First-principles data

Calculations on Al2O3 in P63/mmc (at 4 GPa) with DD-r²SCANH yield a calculated band gap of 8.2 eV. Experimentally, Al2O3 (α, R-3c) at ambient pressure has a band gap of 8.8 eV (300 K).
With DFT (LDA), we obtain for AgHg2InSe3S in Cm, No. 8 a formation energy of -0.3 eV/atom.
Calculations on InGaAlBP4 in I-4, No. 82 with hybrid DFT (HSE06) yield a calculated band gap of 1.8 eV.
With PET-OMAD-S (machine-learned potential), we obtain for Sn7Si in R3m, No. 160 a lowest optical phonon at the zone centre (negative if imaginary) of 26.02 cm⁻¹.
With DFT (r2SCAN), we obtain for GaP in P42/mnm a bulk modulus of 82 GPa. Measurements on GaP (zincblende, F-43m) find a bulk modulus of 88.7 GPa.
Calculations on SbSO in I4/mmm, No. 139 (+2% uniaxial strain along [110], other dimensions held) with DFT (r2SCAN) yield a mean distance to the nearest neighbour of 2.210 Å, a shortest distance from O to its first shell of neighbours of 2.286 Å and a longest distance from O to its first shell of neighbours of 2.286 Å.
With HSE06+D3(BJ), we obtain for Nb2TeSe3 in P3m1, No. 156 a volume of 21 Å³/atom.
With LDA+U, we obtain for Na3UO4 in I4/mmm, No. 139 a calculated band gap of 3.5 eV.
With DFT (LDA), we obtain for NiAgIn4 in P4/mmm, No. 123 (at 1.5 GPa) a density of states within about 0.2 eV of the Fermi level of 0.383 states/eV per atom.
Calculations on CsRb2KH4 in P4/mmm, No. 123 (-4.5% biaxial strain in the (001) plane) with hybrid DFT (HSE06) yield a strain normal to the (001) plane of 1.766 %.
Calculations on Zr2InAs in R3m, No. 160 with HSEsol yield a lowest optical phonon at the zone centre (negative if imaginary) of 83.52 cm⁻¹.
Calculations on BeCd3S3Se in P3m1, No. 156 (at 1 GPa) with r²SCAN+D4 yield a calculated band gap of 1.5 eV.